DFT results

Formula  Case  Method  Largest eigenvalue of the on-site force-constant matrix (all other atoms held fixed) [eV/Å²]  on-site force constant along the intermediate principal axis (all other atoms fixed) [eV/Å²]  Smallest eigenvalue of the on-site force-constant matrix with all other atoms held fixed [eV/Å²]
wurtzite AlN  boron–calcium complex (B_{Al}–Ca_{Al}), charge +1, C1 symmetry, atom: the defect's B, with 3 N as neighbours  r2SCAN  35.6  25.4  17.0
4H-SiC  silicon–nitrogen complex (Si_{C}–N_{i}), 4H polytype, charge +1, C1 symmetry, atom: the defect's Si, with 1 N, 2 C and 3 Si as neighbours  r2SCAN  37.9  29.7  12.8